Calculated properties

## Si interstitial near the SiO2/Si3N4 interface, interface 2, depth 6.6 Å (a-Si3N4), coordinated by 4 N at charge +4 and by 1 H, 2 N, 1 Si at charge -2
hybrid DFT (HSE06) results
remark: one site in one model; a metastable level; the glass itself may hold the carrier; includes a wider rearrangement of the stack; the defect moves or rebonds away from this site; not converged with the cell's size; its depth differs with its charge; this method missed its lab check; includes rebonding
vertical charge transition level above the VBM of amorphous Si3N4 (charge -1 → 0): 1.28 eV
Franck-Condon shift in the final state of the -1 → 0 charge transition: 2.29 eV
ΔQ between the relaxed geometries of charge states 0 and -1: 22.4 amu^½ Å